Simulation summary

perovskite CaTiO₃ where K substitutes for 1 Ca and Ta substitutes for 1 Ti, per 8 formula units, single quasirandom supercell with P1 symmetry at zero stress, pseudocubic axes a, b, c from shortest to longest; PBEsol on r²SCAN+rVV10 geometries (remark: not checked against measurements); mean Ti Born charge Z* parallel to a: 6.97 e; average Born dynamical charge of Ti along b: 6.76 e; average Born effective charge of Ti along the c axis: 6.79 e; mean Ta Born charge Z* parallel to a: 7.71 e; average Born dynamical charge of Ta along b: 7.59 e; average Born effective charge of Ta along the c axis: 7.73 e
TiO₂ in the anatase structure with Ti-site substitution of 1 C per 16 f.u., stress-free, space group P1, the ideal anatase cell's axes a ≤ b; PBEsol on r²SCAN+rVV10 geometries (remark: not checked against measurements); mean Ti Born charge Z* parallel to a: 6.39 e; average Born dynamical charge of Ti along b: 6.02 e; average Born effective charge of Ti along the c axis: 5.52 e; mean C Born charge Z* parallel to a: 2.00 e; average Born dynamical charge of C along b: 3.02 e; average Born effective charge of C along the c axis: 3.12 e
anatase TiO2 with 1 In for Ti and 1 interstitial H in 16 formula units, lowest arrangement found, stress-free, space group Pm, the ideal anatase cell's axes a ≤ b; PBEsol on r²SCAN+rVV10 geometries (remark: not checked against measurements); mean Ti Born charge Z* parallel to a: 6.50 e; average Born dynamical charge of Ti along b: 6.16 e; average Born effective charge of Ti along the c axis: 5.61 e; mean In Born charge Z* parallel to a: 3.93 e; average Born dynamical charge of In along b: 4.01 e; average Born effective charge of In along the c axis: 3.69 e